DFT results

[r2SCAN meta-GGA] Hf3Zr4TiN8 in R-3m, Cl substituting for N (next to 3 Hf and 3 Zr), 1 in 16: N(E) within ~0.4 eV of EF = 0.345 states/eV per atom
[r2SCAN meta-GGA] HfZrPd12In2 in I4/mmm: N(E) within ~0.4 eV of EF = 0.365 states/eV per atom, HfPd6In–ZrPd6In mixing energy (P4/mmm endmembers as reference) = -0.055 meV per atom
[DFT (PBEsol)] NbRuRhPt in Pmmm: N(E) within ~0.4 eV of EF = 0.611 states/eV per atom
[r2SCAN meta-GGA] Ta2HfV2C5 in #160, silicon at the carbon position (next to 3 Hf and 3 Ta), site fraction 1/20: N(E) within ~0.4 eV of EF = 0.343 states/eV per atom
[MS-B86bl] HfZrNbN3 in P-6m2, W substituting for Hf, 1 in 8: N(E) within ~0.4 eV of EF = 0.277 states/eV per atom
[optB88-vdW] NiPdPt2Fe6 in #99, ruthenium at the iron position (site 1 of 6), with 16.7% ruthenium: N(E) within ~0.4 eV of EF = 1.000 states/eV per atom, spin polarization near EF = -38.12 %, M_tot per cell = 14.29 μ_B, largest local spin magnetic moment μ_spin = 2.878 μ_B
[r2SCAN+D3(BJ)-ATM] InLa2SrN in #123, neutral lanthanum on the strontium site, 30-atom simulation cell: N(E) within ~0.4 eV of EF = 0.475 states/eV per atom
[TM] Fe2Nb in #227: N(E) within ~0.4 eV of EF = 1.144 states/eV per atom, spin polarization near EF = -4.86 %, largest local spin magnetic moment μ_spin = 1.433 μ_B
[rev-vdW-DF2] PdSr3Ba in #107: N(E) within ~0.4 eV of EF = 0.758 states/eV per atom
[DFT (PBEsol)] InSc4S2 in #11: N(E) within ~0.4 eV of EF = 0.633 states/eV per atom
[TM] Mg12In3Ga in P4/mmm: N(E) within ~0.4 eV of EF = 0.411 states/eV per atom
[DFT-LDA] InRuMg2 in #194, cadmium at the indium position, site fraction 1/8: N(E) within ~0.4 eV of EF = 0.535 states/eV per atom
[optB86b-vdW] Zn7V in #225: N(E) within ~0.4 eV of EF = 0.450 states/eV per atom
[HSE06 hybrid DFT] SnRhIr in #62: N(E) within ~0.4 eV of EF = 0.416 states/eV per atom, Rh2Sn–Ir2Sn mixing energy (Pnma endmembers as reference) = 2.495 meV per atom
[SOGGA11] InGa3N2Sb2 in C2, Sn substituting for Sb, 25% Sn: N(E) within ~0.4 eV of EF = 0.236 states/eV per atom
[DFT-LDA] Al2In2NAs3 in #38, cadmium at the indium position (next to 2 As and 2 N), with 25% cadmium: N(E) within ~0.4 eV of EF = 0.260 states/eV per atom